DFT results

zirconium tin oxide ZrSn2O4 (I4/mmm, No. 139)
functional: AFQMC on cohesion (against r²SCAN+rVV10)
AFQMC correction to E_coh: -0.13 eV/atom

Cs2Sr(TeO4)(TeO3) (P3m1, No. 156)
functional: AFQMC on cohesion (against r²SCAN)
AFQMC correction to E_coh: -0.03 eV/atom

ordered Zr0.5Ti0.5O2 (C2/c, No. 15)
functional: AFQMC on cohesion (against r²SCAN)
AFQMC correction to E_coh: 0.00 eV/atom

magnesium beryllium sulfide MgBe2S3 (Cc, No. 9)
functional: AFQMC on cohesion (against r²SCAN)
AFQMC correction to E_coh: 0.00 eV/atom

MgAlAsTe (P3m1)
functional: AFQMC on cohesion (against r²SCAN+rVV10)
AFQMC correction to E_coh: -0.11 eV/atom

Li2B3O4N (Pm)
functional: AFQMC on cohesion (against r²SCAN)
AFQMC correction to E_coh: -0.02 eV/atom

RbTlO2 (I-42d)
functional: AFQMC on cohesion (against r²SCAN)
AFQMC correction to E_coh: 0.05 eV/atom

rock-salt scandium nitride (Fm-3m, No. 225)
functional: AFQMC on cohesion (against r²SCAN)
AFQMC correction to E_coh: -0.19 eV/atom

AgBiTeSe (R3m)
functional: AFQMC on cohesion (against r²SCAN+rVV10)
AFQMC correction to E_coh: -0.13 eV/atom

BeGeN2 (Pna21, No. 33)
functional: AFQMC on cohesion (against r²SCAN)
AFQMC correction to E_coh: 0.03 eV/atom

NaMgPS4 (I-4, No. 82)
functional: AFQMC on cohesion (against r²SCAN+rVV10)
AFQMC correction to E_coh: -0.05 eV/atom

cesium strontium telluride Cs2SrTe2 (Ibam, No. 72)
functional: AFQMC on cohesion (against r²SCAN)
AFQMC correction to E_coh: 0.00 eV/atom

NaLiBeS2 (P3m1)
functional: AFQMC on cohesion (against r²SCAN+rVV10)
AFQMC correction to E_coh: -0.07 eV/atom

beryllium tungsten nitride Be3WN4 (Pmn21, No. 31)
functional: AFQMC on cohesion (against r²SCAN)
AFQMC correction to E_coh: -0.01 eV/atom

Mg2TiNbO5N (P1, No. 1)
functional: AFQMC on cohesion (against r²SCAN)
AFQMC correction to E_coh: -0.02 eV/atom

Y2ScZrO5N (P1, No. 1)
functional: AFQMC on cohesion (against r²SCAN)
AFQMC correction to E_coh: 0.07 eV/atom